Simulation summary

Ba3SnRuO7 in #107 by r2SCAN -> energy of formation -2.4 eV per atom
CsScSnI6 in #149 by r2SCAN+rVV10 -> hole mass (in the ab plane) 5.5 m_e, hole mass (along c) 20 m_e
AuBi2 in #205 by r2SCAN+rVV10 -> unscreened plasma energy of free electrons 4.93 eV, lowest plasmon 10.43 eV, plasmonic quality −ε1/ε2 at 633 nm 0.55, sunlight absorbed by an opaque piece 31 %, daylight through a 10 nm film 17 %, mean interband ε2 from 800 to 2500 nm 53
Ca2Ni3CuP4 in P-4m2 by r2SCAN -> quadrupole coupling size (Cu) 1.00 MHz, highest NQR line (Cu) 0.500 MHz
La4PtBr5 in P-1 by r2SCAN+rVV10 shifted to the HSE06 gap -> refractive index at 589 nm (at 6° from a) 1.59, refractive index at 589 nm (nearly perpendicular to the ab plane) 1.49, refractive index at 589 nm (at 8° from b) 1.82
Ta3Mn2Rh in P4/mmm by r2SCAN -> nearest neighbours (Ta–Mn) 2.62 Å, nearest neighbours (Ta–Rh) 2.79 Å
Fe2Co5Ir in I4/mmm by r2SCAN (remark: metallic, and in good metals electrons carry most of the heat) -> bulk over shear modulus 2.12, longitudinal sound speed 5.76 km/s, transverse sound speed 3.10 km/s, mean sound speed 3.46 km/s, Debye temperature 454 K, minimum lattice thermal conductivity 1.3 W/(m K)
Tl2Mn3Te6 in #12 by r2SCAN+rVV10 -> mean Bader basin volume (Tl) 29.9 Å³, mean Bader basin volume (Mn) 12.9 Å³, mean Bader basin volume (Te) 37.1 Å³
CaCu2GaAl in #44 by r2SCAN -> field gradient Vzz (Ca) 1.39 ×10²¹ V/m², field gradient's asymmetry (Ca) 0.08, quadrupole coupling size (Ca) 1.38 MHz, highest NQR line (Ca) 0.295 MHz, field gradient Vzz (Ga) 3.93 ×10²¹ V/m², field gradient's asymmetry (Ga) 0.35
TlMoCl6 in R-3m by r2SCAN+U+rVV10 -> mean electron mass 4.30 electron masses
RbP4N7 in #62 by r2SCAN -> field gradient Vzz (Rb) -4.00 ×10²¹ V/m², field gradient's asymmetry (Rb) 0.17, quadrupole coupling size (Rb) 12.9 MHz, highest NQR line (Rb) 6.49 MHz
Sr12Fe8O27 in #2 by r2SCAN+U -> nearest neighbours (Fe–O) 1.86 Å, nearest neighbours (Sr–O) 2.43 Å
NaTl2AlBr6 in #164 by r2SCAN+rVV10 -> energy above hull 54 meV/atom, cohesive energy 3.07 eV/atom, density 4.97 g/cm³, formation energy with spin-orbit coupling -1.182 eV/atom
NaAgCdS2 in #156 by r2SCAN shifted to the HSE06 gap -> refractive index at 589 nm (across c) 2.46, refractive index at 589 nm (along c) 2.49
C13H19NO3 in #4 by r2SCAN -> r2SCAN gap without the coupling 3.57 eV
Ba3In7Ga4 in #12 by r2SCAN -> electrons per atom (filled shells, Ba 5p) 5.9, band centre from the Fermi level (filled shells, Ba 5p) -13.81 eV, electrons per atom (filled shells, In 5s) 1.2, band centre from the Fermi level (filled shells, In 5s) -5.22 eV, electrons per atom (filled shells, In 5p) 2.1, band centre from the Fermi level (filled shells, In 5p) -2.90 eV